DFT results

Calculations on CmS2 in P21/m, #11 (+1.6% uniaxial deformation along [001]) with DFT (PBEsol) yield a maximum distance from Cm to its first-shell neighbors of 2.914 Å and a mean transverse strain ε_trans of -0.309 %.